Compound; Space group; Case; Method; Remark; Result
Ag1 Cd2 Zr1; P4/mmm; with the lattice vectors of ZrAgIn2; r2SCAN; -; "basal-plane resistivity scaling figure of merit (ρ_0λ) 10.50 10⁻¹⁶ Ω m²; out-of-plane (c-axis) ρλ product 9.357 10⁻¹⁶ Ω m²"
Ge1 O4 Si1; P1; biaxial ε_∥ = +1%, (100) plane; PBEsol; without LO-TO splitting; highest-frequency Γ mode without LO–TO splitting 1086 1/cm
CaIrSn3; I4mm; -; r2SCAN; -; mean atomic volume 25.1 Å³ per atom
Au2 Fe1 Sb1; I4/mmm; -; PBEsol; not the ground state; "ρ_calc 13.68 g/cm3; mean nearest-neighbour distance 2.815 Å; cell length a 3.981 Å; c 8.758 Å; mean bond length between the Au site and its 12 nearest neighbours 2.911 Å"
Ge1 Si4 Sn3; P2; uniaxial strain ∥ [001]: +2.4%, transverse dimensions constant; r2SCAN+SOC; -; "near-Fermi-level density of states (DOS, window half-width ≈ 0.2 eV) 0.017 states/eV per atom; strain energy E_s 4.908 meV atom⁻¹; uniaxial tensile stress (negative in compression) 2.573 GPa"
BaSrPdSi; R3m; -; PBEsol; -; ΔH_f -0.58 eV/atom
KScS2; P-3m1; -; r2SCAN; without LO-TO splitting; highest-frequency Γ mode without LO–TO splitting 343 1/cm
As1 Bi3 Ge2 Zn2; C2; -; LAK; doubtful: it includes the strain energy of another functional's geometry; ΔH_f 0.06 eV/atom